DFT results

GGA-PBEsol run on Cs2TeCl4Br2 in I4/mmm, (101)-oriented surface, 12.2 Å film finished: surface energy = 0.1 J/m2
GGA-PBEsol run on CdHg2S3 in Imm2, (100) surface, 4.1 Å film finished: surface energy = 0.2 J/m2